DFT results

gas-phase dissociation NbCl4(NHtBu)⁻ → NbCl3(NHtBu) + Cl⁻ by ωB97M-V//ωB97X-D3(BJ) (remark: not checked against measurements) => E_diss at 0 K 2.22 eV
gas-phase dissociation GeMe3(dmp)⁺ (rearranged) → GeMe2(dmp)⁺ + CH3, dmp: 3-dimethylaminopropyl by ωB97M-V//ωB97X-D3(BJ) (remark: not checked against measurements) => E_diss at 0 K 0.20 eV
the gas-phase dissociation Ni(OH)(dmap)⁺ → Ni(dmap)⁺ + OH, dmap: 1-dimethylamino-2-propoxo by ωB97M-V//ωB97X-D3(BJ) (remark: not checked against measurements) => E_diss at 0 K 2.44 eV
gas-phase dissociation Pt(OH)(acac)⁺ → Pt(acac)⁺ + OH, acac: acetylacetonato by ωB97M-V//ωB97X-D3(BJ) (remark: not checked against measurements) => E_diss at 0 K 2.73 eV
gas-phase dissociation VPhCl3⁻ → VPhCl2 + Cl⁻ by ωB97M-V//ωB97X-D3(BJ) (remark: not checked against measurements) => E_diss at 0 K 3.32 eV
gas-phase dissociation CoCp(CO)(OH2)⁺ → CoCp(CO) + H2O⁺ by ωB97M-V//ωB97X-D3(BJ) (remark: not checked against measurements) => E_diss at 0 K 6.65 eV
dissociation of gaseous Fe(C₆H₆)(C₄H₆)⁻ into Fe(C₄H₆)⁻ and C₆H₆, ligand: butadiene by ωB97M-V//ωB97X-D3(BJ) (remark: not checked against measurements; the double hybrid and the other functionals disagree; a ground state's spin is unsure; spin-contaminated; the ion is at best metastable) => E_diss at 0 K 1.04 eV
gas-phase dissociation SbCl2(NEt2)⁺ → SbCl2⁺ + NEt2 by ωB97M-V//ωB97X-D3(BJ) (remark: not checked against measurements; the ion is at best metastable) => E_diss at 0 K 2.74 eV
gas-phase dissociation Ti(OtBu)4⁺ → Ti(OtBu)3⁺ + OtBu by ωB97M-V//ωB97X-D3(BJ) (remark: not checked against measurements) => E_diss at 0 K 2.10 eV
unimolecular decomposition of the isolated W(PF₃)₄ cation to W(PF₃)₃ + PF₃⁺ by ωB97M-V//ωB97X-D3(BJ) (remark: not checked against measurements) => E_diss at 0 K 5.09 eV
gas-phase dissociation Ru(NH2)(hfac)(CO)2⁻ → Ru(NH2)(CO)2⁻ + hfac, hfac: hexafluoroacetylacetonato by ωB97M-V//ωB97X-D3(BJ) (remark: not checked against measurements) => E_diss at 0 K 3.77 eV
gas-phase dissociation Hf(OMe)4(SMe2)⁺ → Hf(OMe)4 + Me2S⁺ by ωB97M-V//ωB97X-D3(BJ) (remark: not checked against measurements) => E_diss at 0 K 1.07 eV
gas-phase dissociation ScCl3(PMe3)⁻ → ScCl2(PMe3) + Cl⁻ by ωB97M-V//ωB97X-D3(BJ) (remark: not checked against measurements) => E_diss at 0 K 2.60 eV
the gas-phase dissociation SeCl(NHtBu)⁺ → SeCl + NHtBu⁺ (rearranged) by ωB97M-V//ωB97X-D3(BJ) (remark: not checked against measurements; the ion is at best metastable) => E_diss at 0 K -0.67 eV
gas-phase dissociation ZrCl3(hmds)⁺ → ZrCl2(hmds) + Cl⁺, hmds: bis(trimethylsilyl)amido by ωB97M-V//ωB97X-D3(BJ) (remark: not checked against measurements) => E_diss at 0 K 9.18 eV
gas-phase dissociation BMe3(NHMe2)⁺ → BMe2(NHMe2)⁺ + CH3 by ωB97M-V//ωB97X-D3(BJ) (remark: not checked against measurements) => E_diss at 0 K 0.11 eV